Simulation summary

gallium monoarsenide, vacancy-Te pair (v_As–Te_As), net spin moment: 0 μB for charge +2, 1 μB for charge +1 / r2SCAN (remark: one charge is never the lowest (negative U); one vibration describes it poorly; such values missed their lab check) / S (q = +2, from the q = +1 geometry): 36 / accepting-mode phonon energy ħΩ for charge state +2, along the +2/+1 configuration coordinate: 11 meV / S (q = +1, from the q = +2 geometry): 41 / accepting-mode phonon energy ħΩ for charge state +1, along the +2/+1 configuration coordinate: 11 meV
alpha-quartz silicon(IV) oxide, substitutional Ag impurity at the Si site, N↑ − N↓ equivalent to 1 μB at q = -2 and 0 μB at q = -3, higher-lying local minimum at q = -3 / HISS (remark: an unsure charge correction; one vibration describes it poorly; such values missed their lab check) / S (q = -2, from the q = -3 geometry): 78 / accepting-mode phonon energy ħΩ for charge state -2, along the -2/-3 configuration coordinate: 22 meV / S (q = -3, from the q = -2 geometry): 41 / accepting-mode phonon energy ħΩ for charge state -3, along the -2/-3 configuration coordinate: 32 meV